DFT results

| compound | space group | system | theory | remark | result |
|---|---|---|---|---|---|
| 1st TS for Si-O cleavage with HF₂⁻(aq) as the etching species and the Si(OH)₃-OSi(OSiH₃)₃ cluster standing in for SiO₂ | - | 3 further explicit waters, etchant at 1 mol/L, associative path; at this point: Si-F forms and H transfer | B3LYP-D4/C-PCM | - | Si-O distance (bond to the leaving group) 1.649 Å; magnitude of the imaginary frequency 161 cm-1; Si-F distance (forming bond) 2.272 Å; angle between the forming bond and the bond to the leaving group 79 degrees |
| SiMe3(NMe2) adsorbed on bare TiC(100) | - | coverage 0.82 per nm², intact | rev-vdW-DF2 | - | shortest bond from adsorbate N to surface Ti 2.59 Å |
| gaseous SeH(NHtBu) | - | name: (tert-butylamido)hydridoselenium | ωB97M-V without VV10//ωB97X-D3(BJ) | not checked against measurements | mean static electronic polarizability 13.1 Å³ |
| amorphous TeO2 | - | reaction Te-O + HF → Te-F + H-O of one molecule with one Te-O bond, at one 1.99 Å bond picked as typical, with the attacked Te bonded to 4 O, and the leaving O to 2 Te at an angle of 126° to the bond | PBE0-D3(BJ) on r2SCAN+rVV10 geometries | a learned potential made the glass | theoretical gap of the cell at Γ (before the molecule comes) 4.59 eV |
| V₂N | P3̄1m | Fe_V center, rich limits set by the pure elements or spontaneous vacancies, ignoring other compounds | r2SCAN meta-GGA | not checked against measurements | solution energy (V-rich, Fe from bulk Fe) 1.83 eV; solution energy (N-rich, Fe from bulk Fe) 0.19 eV |
| bare (1̄11)-oriented monoclinic HfO₂ surface | - | one impact of a neutral 25 eV F atom, incident along the normal, aimed at a point 0.1 Å from the highest Hf atom, on a line that passes 1.69 Å from O at the top and 0.10 Å from Hf 0.9 Å below the top, slab at 0 K, depths below the host's highest atom, negative above it | r2SCAN molecular dynamics | the pseudopotentials make the closest collision's repulsion too high; the total energy wasn't well conserved; one trajectory, not a mean | kinetic energy of the slab (at 23.9 fs) 9.20 eV; kinetic energy of the slab (at 28.7 fs) 8.39 eV; kinetic energy of the slab (at 33.6 fs) 7.46 eV; kinetic energy of the slab (at 38.7 fs) 6.89 eV; kinetic energy of the slab (at 80.8 fs) 3.53 eV; kinetic energy of the slab (at 499.6 fs) 3.67 eV |
| amorphous oxide of Ga and Zn in the atomic ratio 1:2 | - | Zn atom (bonded to 4 O; 3.79 Å from the defect) at interstitial H (charge -1; as a hydroxyl; nearest metals Zn at 2.4 Å, Zn at 2.4 Å, Zn at 2.4 Å, Zn at 2.7 Å and Ga at 2.9 Å) | LAK on r2SCAN geometries | such values missed their lab check; a learned potential made the glass; it may ionize in a larger cell; metals trap two of the electrons, and in HSE06 such forms are almost never as stable as charge +1; includes a lasting rearrangement of the glass | quadrupole coupling C_Q of ⁶⁷Zn -10.6 MHz |
| a single Ti adatom on Rh(100) | - | - | r2SCAN+rVV10 | this method missed its lab check on metal adatoms; the program warned about an electronic state | adsorption energy from the free atom (negative if bound) -6.698 eV |
| Mo((CH3)3CN)2(N(CH3)2)2 adsorbed on Si-terminated tetragonal MoSi2(112) precovered with 4.8 CH3 per nm² | - | 1.65 nm² cell | RPBE//rev-vdW-DF2 | the same calculation in rev-vdW-DF2 missed its lab check on clean surfaces; it binds differently on the clean surface | change in adsorption energy from the clean surface (positive if weaker) 0.43 eV |
| 4H-SiC | - | Ca_Si center, 4H polytype, charge -1, spin 1/2, on the quasi-cubic site of Si, about Cs symmetry, nucleus: C with 4 Si at 1.87 to 1.89 Å, 2.91 Å from the atom with the most spin, mean of 2 alike | HSE06 hybrid DFT | - | isotropic ¹³C hyperfine coupling a 3.51 MHz; axial ¹³C hyperfine coupling b (A∥ = a + 2b) 1.70 MHz; net spin on the atom (in its Voronoi cell) 0.011 electrons; net s spin on the atom (in its PAW sphere) 0.001 electrons; net p spin on the atom (in its PAW sphere) 0.006 electrons |
| Ta₄N₃ | I4/mmm | Fᵢ center, most stable site, F next to 5 Ta and 3 N | r2SCAN meta-GGA | - | shortest F-Ta distance 2.03 Å; shortest F-N distance 2.56 Å; distance of F from the nearest ideal Ta site 1.52 Å |
| polar orthorhombic (Pca21) ZrO2 with Ce on 6.25% of the cation sites | - | (001) film at +2% biaxial strain, one quasi-random Zr30Ce2O64 cell | r2SCAN+rVV10 | - | mean polar displacement of the anions from their fluorite sites 0.253 Å |